Calculations on SrHf(AsO4)2 in P-3 with DFT-r2SCAN yield an elastic constant (C11) of 71.9 GPa, an elastic constant (C12) of -5.0 GPa, an elastic constant (C13) of 43.1 GPa, an elastic constant (C33) of 98.7 GPa, an elastic constant (C44) of 43.0 GPa and an elastic constant (C14) of 15.8 GPa.
Calculations on monoclinic Fe3Sb(PO4)4 in Pm, #6 with r²SCAN+U yield an elastic constant (C44) of 43.1 GPa, an elastic constant (C55) of 36.1 GPa, an elastic constant (C66) of 34.8 GPa, an elastic constant (C15) of -8.4 GPa, an elastic constant (C25) of 8.8 GPa and an elastic constant (C35) of -4.7 GPa.
With r²SCAN+rVV10, we obtain for monoclinic CsKVS3 in C2/m, #12 an elastic constant (C44) of 5.0 GPa, an elastic constant (C55) of 16.1 GPa, an elastic constant (C66) of 3.8 GPa, an elastic constant (C15) of 8.2 GPa, an elastic constant (C25) of 0.8 GPa and an elastic constant (C35) of -4.0 GPa.
Calculations on orthorhombic LaY7O12 in I212121, #24 with DFT-r2SCAN yield an elastic constant (C44) of 67.0 GPa, an elastic constant (C55) of 69.7 GPa and an elastic constant (C66) of 70.2 GPa.
With DFT-r2SCAN, we obtain for orthorhombic La2IrSi3 in Fmmm, #69 an elastic constant (C11) of 228 GPa, an elastic constant (C12) of 44.2 GPa, an elastic constant (C13) of 73.4 GPa, an elastic constant (C22) of 157 GPa, an elastic constant (C23) of 50.7 GPa and an elastic constant (C33) of 227 GPa.
With DFT-r2SCAN, we obtain for Ta6C3N in R3 an elastic constant (C15) of 2.1 GPa.
With DFT-r2SCAN, we obtain for monoclinic Cu8Zn2Al in C2/m, #12 an elastic constant (C44) of 92.6 GPa, an elastic constant (C55) of 27.8 GPa, an elastic constant (C66) of 93.7 GPa, an elastic constant (C15) of -25.1 GPa, an elastic constant (C25) of 1.5 GPa and an elastic constant (C35) of 23.2 GPa.
Calculations on YMg4Ag in Pmma with DFT-r2SCAN yield an elastic constant (C11) of 66.7 GPa, an elastic constant (C12) of 49.6 GPa, an elastic constant (C13) of 30.9 GPa, an elastic constant (C22) of 52.3 GPa, an elastic constant (C23) of 44.6 GPa and an elastic constant (C33) of 77.9 GPa.